Within HSE06, the V_La defect in hexagonal La2O3 (charge 0, spin 1/2, about C1 symmetry, nucleus: La with 7 O at 2.27 to 2.86 Å, 3.35 Å from the atom with the most spin) (remark: a lower, rearranged state exists; the state is in doubt; the isotropic part lacks core polarization) is found to have a principal ¹³⁹La hyperfine coupling of smallest magnitude of -0.09 MHz, a principal ¹³⁹La hyperfine coupling of second-largest magnitude of 0.27 MHz and a principal ¹³⁹La hyperfine coupling of largest magnitude of 29.8 MHz.